{"compound": "interstitial H near the interface of SiO2 on the polar faces of GaN", "system": "1.6 Å into the amorphous SiO2 from interface 1, the Ga face, (0001), of GaN against SiO2, bonded to 1 O at charge +1, bonded to 1 Ga at charge -1", "method": "HISS", "remark": "one site in one model; shallow levels aren't counted", "stable charge with the Fermi level at the VBM of GaN [e]": 1, "stable charge with the Fermi level at the CBM of GaN [e]": -1}